DFT results

Hf$_5$N$_4$(100) (I4/m), 3.5 Å slab / BLYP / density of states within about 0.2 eV of the Fermi level: 0.658 states/eV per atom
Ba$_2$NaO$_6$Ru (Fm$\bar{3}$m) / SevenNet-l3i5 (machine-learned potential) / lowest optical phonon at the zone centre (negative if imaginary): -40.70 cm⁻¹
Au$_6$Si (P4/mmm), neutral Au monovacancy (V$_\text{Au}$) (site 2 of 3), periodic cell with 28 atoms / HSE06 / density of states within about 0.4 eV of the Fermi level: 0.280 states/eV per atom
L21 Au$_2$InZr, neutral In monovacancy (V$_\text{In}$), periodic cell with 32 atoms / r2SCAN+SOC / density of states within about 0.4 eV of the Fermi level: 0.338 states/eV per atom
CaSn$_2$Zn$_2$(100) (I4/mmm), 6.7 Å slab / r2SCAN / work function: 4.21 eV
HfSi$_2$Ta$_3$(110) (Fmm2), 8.8 Å slab / PBEsol / density of states within about 0.2 eV of the Fermi level: 0.630 states/eV per atom
FeNb$_4$P (P4/mcc), neutral Nb antisite on the Fe site (Nb$_\text{Fe}$), 24-atom supercell, referenced to the pure elements / PET-OMat-S (machine-learned potential) / defect formation energy: 2.49 eV
Ag$_2$Se$_3$Sn(010) (Imm2), 18.9 Å slab / PBEsol / surface energy: 0.22 J/m2
post-perovskite MgGeO3 (Cmcm), In substituting for Ge, 25% In / r2SCAN+D3(BJ) / net spin moment of the cell: 1 μB / largest spin moment on one atom: 0.216 μB
La3Ag2Al4 (C2/m) / SevenNet-l3i5 (machine-learned potential) / shear modulus (Hill average): 17.68 GPa / Young's modulus (Hill average): 47.65 GPa / Poisson's ratio (Hill average): 0.348 / longitudinal speed of sound in a polycrystal: 3.721 km/s / transverse speed of sound in a polycrystal: 1.797 km/s / elastic Debye temperature: 205.8 K
Cu$_2$MgZn$_4$(0001) (R$\bar{3}$m), 12.4 Å slab / PBEsol / surface energy: 1.21 J/m2
La3Ni4Si2 (C2/m), (010) surface, 6.0 Å film / r2SCAN / computed band gap: 0.00 eV
Fe2Si (P-3m1), Cd substituting for Si, 1 in 12 / PBEsol+DMFT / largest lasting moment of a d shell in the paramagnet: 2.277 μB / largest instantaneous moment of a d shell: 2.558 μB
Pb$_3$SeTe$_2$ (C2/c) / PBEsol / computed smallest direct gap: 0.460 eV
HfSe$_8$TaTi$_2$ (Cm), sheet, layer number N = 1 / HSE12s / work function: 5.12 eV
HgGa4As4S (Cm) / PBEsol+D3(BJ) / computed widest gap near the Fermi level: 0.263 eV / computed gap between filled and empty levels: 0.263 eV